r²SCAN with HSE06 band edges gives Cl replacing O (Cl_O) in Ca2O8Se3 (P-1) (site multiplicity 2, Wyckoff letter i, coordinates 0.25, 0.07, 0.96) a (0/1+) CTL above the VBM of 2.36 eV, a (0/1+) CTL below the CBM of 2.57 eV, a (1-/0) CTL above the VBM of 3.01 eV and a (1-/0) CTL below the CBM of 1.92 eV.
r2SCAN meta-GGA predicts that F replacing O neighboring Li replacing Zn (F_O–Li_Zn) in wurtzite zinc monoxide has a relative energy of the most stable configuration found at 3.23 Å separation (q = 0, closest pair set to zero) of 0.41 eV, a relative energy of the most stable configuration found at 3.79 Å separation (q = 0, closest pair set to zero) of 0.45 eV and a relative energy of the most stable configuration found at 4.57 Å separation (q = 0, closest pair set to zero) of 0.47 eV.